DFT results

r²SCAN ΔSCF on r²SCAN+rVV10 geometries predicts that a Cl atom (in Cl2HOZr; bonded to Zr; one of 2 alike) of the adsorbed product of the step O-ZrCl3* + H2O → O-ZrCl2(OH)* + HCl (earlier: ZrCl4 binds at O-H and loses Cl as HCl) on α-cristobalite SiO2(101) with 4.9 single silanols per nm² (coverage 0.61 per nm²) (remark: its lab check passed, but had no case like this; the product may have lower forms) has a core-level Cl 2p3/2 binding energy (from the vacuum level of the adsorbate-free surface, calibrated to one measured line) of 204.17 eV. RPBE ΔSCF on r²SCAN+rVV10 geometries predicts that a Cl atom (in Cl2Ga; bonded to Ga, and to Ir of the surface) of reacted GaCl3 (split into Cl2Ga (on Ir) and Cl (on Ir)) on uncovered (111) face of iridium (at a coverage of 0.98/nm²) (remark: its lab check passed, but had no case like this; other products may be lower) has a core-level Cl 2p3/2 binding energy (from the Fermi level, calibrated to one measured line) of 198.04 eV. r²SCAN ΔSCF on r²SCAN+rVV10 geometries gives a Cl atom (bonded to Si, and to Ti of the surface; one of 2 alike) of intact adsorbed SiCl4 on bare C54-TiSi2(001) (coverage 0.64 per nm²) (remark: its lab check passed, but had no case like this; the thin slab distorts; the surface is metastable, as it has a lower form; at best metastable, as a reacted form is lower) a core-level Cl 2p3/2 binding energy (from the Fermi level, calibrated to one measured line) of 201.09 eV. PBEsol ΔSCF on r²SCAN+rVV10 geometries predicts that a Cl atom (bonded to Ti; accepting an H bond from O; one of 3 alike) of intact adsorbed TiCl4 on InGaZnO4 (amorphous, 6.9 surface OH per nm²) (at a coverage of 0.86/nm²) (remark: its lab check passed, but had no case like this; one small patch, and a learned potential made the glass; the surface is metastable, as it has a lower form; a bond of the surface opens) has a core-level Cl 2p3/2 binding energy (from the vacuum level of the adsorbate-free surface, calibrated to one measured line) of 203.48 eV.